First-principles data

| Compound | Space group | Functional | Remark | Electron effective mass m* [m₀] |
|---|---|---|---|---|
| TiK2O3 | Imm2, orthorhombic | optB88-vdW | doubtful | 2.92 |
| Sn2GeSi5 | Cmm2, orthorhombic | DFT (LDA) | doubtful: the gap is so narrow that the bands may be inverted | 0.65 |
| Pb2Cs2O3 | R-3m, rhombohedral | DFT-HSE06 | - | 0.35 |
| ZnBeI4 | I222, orthorhombic | r²SCAN+D3(BJ) | - | 0.71 |
| SrGe2Br5Cl | Cm, monoclinic | SCAN+rVV10 | - | 0.66 |
| VSrNO2 | P4mm, tetragonal | DFT-r2SCAN | doubtful | 0.65 |
| Li2TiTeO6 | Fm-3m | DFT-r2SCAN | - | 0.44 |
| K4IBrCl2F4 | Amm2 | DFT-PBEsol | - | 1.10 |
| InGaB2As4 | Amm2 | DFT-r2SCAN | doubtful: the gap is so narrow that the bands may be inverted | 0.23 |
| In3BiSb4O12 | P1 | DFT-PBEsol | - | 1.08 |
| Cu2ZnI4 | P-42m | DFT-r2SCAN | doubtful | 0.26 |
| Lu2MgGeO6 | R-3, rhombohedral | DFT-r2SCAN | - | 0.39 |
| Zn2CaO3 | P31m, trigonal | DFT (LDA) | - | 0.24 |
| In2KCs2I5 | C2/m, monoclinic | rev-vdW-DF2 | - | 0.74 |
| Bi2SO6 | C2/c | r²SCAN+D3(BJ) | - | 0.54 |
| BiVSr3O8 | R3m, rhombohedral | AM05 | - | 0.29 |